{"formula": "gaseous AlC12H33OSi3 in the saturated vapor over solid Al2(C4H11OSi)2(CH2SiMe3)4 (C4H11OSi has SMILES C[Si](C)(C)C[O-], CH2SiMe3 has SMILES C[Si](C)(C)[CH2-])", "case": "P-1 molecular solid, 2 f.u. in each primitive cell, hypothetical packing borrowed from the analogous gallium compound", "xc": "rev-vdW-DF2", "remark": "this method missed its lab check on differences between like compounds; melting and decomposition are ignored; this method overstates metal-organics' vapor pressures, on average over tenfold; this functional's sublimation energies depend on the pseudopotentials", "equilibrium mole fraction at the temperature corresponding to a vapor pressure of 1 mmHg": 6e-05}
{"formula": "reaction Al(N(CH3)2)(dmap)* → Al(N(CH3)2)* + dmap* on Al-terminated NiAl(100)", "case": "dmap: 1-dimethylamino-2-propoxide", "xc": "RPBE//rev-vdW-DF2", "remark": "only an estimate, as no saddle converged", "E_a from the adsorbed reactant [eV]": 0.84}
{"formula": "Cl_O in amorphous In-Ga oxide (In:Ga = 1:2)", "case": "site: O, original coordination: 4 Ga (1.88, 1.94, 2.03, 2.07 Å)", "xc": "HSE06 (relaxed in HSE06)", "remark": "a learned potential made the glass; not checked against measurements; one site in one model; one of its charges may have a lower form; includes a lasting rearrangement of the glass", "(+1/-1) CTL below the CBM [eV]": -0.66}
{"formula": "alpha-alumina", "sg": "R-3c", "case": "Mo incorporated on the Al sublattice, total spin moment of 1 μB in the +2 charge state and 2 μB in the +1 charge state", "xc": "HSE06", "mass-weighted structural difference ΔQ = (Σ m_i ΔR_i²)^½ between charge states +2 and +1 [amu^½ Å]": 1.16, "largest shift in atomic position between the relaxed +2 and +1 charge states [angstrom]": 0.13}
{"formula": "Cd adatom on free-standing O-doped 1H-WSe2 monolayer (one upper-face Se replaced by O)", "case": "adatom site after deposition from below", "xc": "r²SCAN+rVV10", "q_Bader(Cd) [e]": 0.06, "Hirshfeld-partitioned spin magnetization on Cd [μB]": 0.00, "net magnetic moment (spin) [μB]": 0.0, "r_min(Cd–Se) [angstrom]": 3.53}
{"formula": "Al(CH3)2Cl adsorbate on the CoAl(110) slab with mixed Al–Co termination and a pre-existing adlayer of 3.3 CH2CHCH2 units per nm²", "case": "A = 0.91 nm²", "xc": "RPBE//rev-vdW-DF2", "remark": "the same calculation in rev-vdW-DF2 missed its lab check on clean surfaces; an adsorbed state may be short-lived; it may split as it lands", "adsorption energy difference from the bare surface (positive if weaker) [eV]": 0.76}
{"formula": "hafnium silicate", "sg": "I41/amd", "case": "H–La defect pair (H_i–La_Hf), charge -1, spin 1/2, about C1 symmetry, nucleus: O with 1 Si at 1.61 Å, 1 Hf at 2.11 Å and 1 La at 2.34 Å, 2.0 Å from the atom with the most spin", "xc": "DD-PBE0 on HSE06 geometries", "remark": "this charge is never the stable one", "isotropic hyperfine interaction with the oxygen-17 nucleus [MHz]": -54.4, "uniaxial hyperfine constant b of the oxygen-17 nucleus (A∥ = a + 2b) [MHz]": -12.0, "¹⁷O quadrupolar coupling constant C_Q [MHz]": -3.16, "spin density integrated over the atom's Voronoi cell [electrons]": 0.068}
{"formula": "gallium nitride", "case": "vacancy–O defect pair (V_N–O_N), charge +1, spin 1/2, about Cs symmetry, nucleus: Ga with 3 N at 1.94 to 1.98 Å, 2.91 Å from the atom with the most spin", "xc": "HSE06", "remark": "the isotropic part lacks core polarization", "gallium-69 contact hyperfine constant [MHz]": 39.2, "Ga-69 dipolar hyperfine constant A_dip (A∥ = A_iso + 2A_dip) [MHz]": 13.4}
{"formula": "cubic Y2O3", "sg": "Ia-3", "case": "Sb on Y's site, on the Y site with 6 O neighbours at a mean 2.28 Å, net spin 1 μB at charge -3 and 0 μB at charge -4", "xc": "HSE06 + one-dimensional multiphonon theory", "remark": "it has rearranged away from the named sites; one charge is never the lowest (negative U); the same atoms are lower as another defect; the repulsion is overstated; such values missed their lab check badly, and real capture can be far faster", "direct NMP electron capture cross section, 300 K, charge state -3 [cm²]": 1.5e-20, "direct NMP electron capture cross section, 150 K, charge state -3 [cm²]": 3.8e-22, "direct NMP electron capture cross section, 450 K, charge state -3 [cm²]": 8.4e-20, "direct multiphonon electron capture coefficient at 300 K for the defect in charge state -3 [cm³/s]": 2.5e-13, "E_σ for electron capture near 300 K, initial charge state q = -3 [eV]": 0.12}
{"formula": "amorphous Ga2O3", "case": "Ga atom (bonded to 5 O at 1.87 to 2.02 Å), defect-free, quenched sample 5", "xc": "LAK on r²SCAN geometries", "remark": "such values missed their lab check; a learned potential made the glass", "quadrupole interaction constant C_Q of the ⁷¹Ga nucleus [MHz]": 11.6}
{"formula": "adsorbate-free α-quartz SiO2(0001) slab capped by siloxane linkages", "case": "reaction N2H4 → NHNH2* + H* (dissociative adsorption), simulation cell of area 1.44 nm²", "xc": "r²SCAN+rVV10", "remark": "the saddle covers only part of the step; the saddle may be that of another motion; charges from the smooth valence density", "q_Bader(reacting Si) at the TS [e]": 3.21, "q_Bader(reacting O) at the TS [e]": -1.52, "q_Bader(reacting N) at the TS [e]": -1.19, "q_Bader(reacting H) at the TS [e]": 0.69}
{"formula": "silicon", "case": "O–N defect pair (O_i–N_i), total spin moment of 0 μB in the +1 charge state and 1 μB in the 0 charge state", "xc": "HISS", "remark": "one charge is never the lowest (negative U); this method missed its lab check", "(+1/0) CTL above the VBM [eV]": 1.32, "(+1/0) CTL below the CBM [eV]": 0.10}
{"formula": "a-InGaZnO (In:Ga:Zn = 2:3:1)", "case": "O atom (neighbours Zn at 1.87 Å (which has 3 O), In at 2.15 Å (5 O), In at 2.20 Å (6 O); 2.97 Å from the defect) at an O vacancy with one H 3.0 Å away (charge 0; as H on metal; the missing O was bonded to 2 Ga and 1 Zn; the metals nearest to the vacant site are Zn at 2.1 Å, In at 2.1 Å, In at 2.5 Å, Ga at 3.2 Å and Ga at 3.6 Å)", "xc": "HSE06 on r²SCAN geometries", "remark": "a learned potential made the glass; this form is never the stable one in HSE06", "integrated s spin density within the atom's PAW sphere [electrons]": 0.010, "n_p↑ − n_p↓ within the atomic PAW sphere [electrons]": 0.086}
{"formula": "the reaction Rh(cyclo[CCH2CH2CHCHCH2CH2CH])* → Rh* + cyclo[CCH2CH2CHCHCH2CH2CH]* on Rh(100)", "xc": "r²SCAN+rVV10//rev-vdW-DF2", "remark": "the same calculation in rev-vdW-DF2 missed its lab check", "E_a from the adsorbed reactant [eV]": 1.14}
{"formula": "Hf0.5Zr0.5O2/SiO2 on Si(001)", "case": "Si atom (bonded to 3 O at 1.66 to 1.69 Å and 1 Zr at 3.09 Å; 1.4 Å from the defect's centre; 0.2 Å into the amorphous SiO2 from the SiO2/Hf0.5Zr0.5O2 interface nearest the channel's lower face) at an O vacancy (charge 0; 0.9 Å into the amorphous Hf0.5Zr0.5O2 from the SiO2/Hf0.5Zr0.5O2 interface nearest the channel's lower face) in a stack", "xc": "HSE06 ΔSCF", "remark": "atoms' shifts narrowly missed their lab check; one small model of the interface; the frozen core made Si's shifts 12% too large in test molecules; includes this model's interface dipole", "Si 2p binding energy minus its mean over interior atoms of the silicon without the defect [eV]": 2.27}
{"formula": "monoclinic HfO2", "sg": "P21/c", "case": "Nb on Hf's site next to Sn on Hf's site, charge 0, spin 1/2, about C1 symmetry", "xc": "DD-PBE0 on HSE06 geometries", "total hafnium spin population [electrons]": 0.03, "total niobium spin population [electrons]": 0.75, "total oxygen spin population [electrons]": 0.20, "total tin spin population [electrons]": 0.02}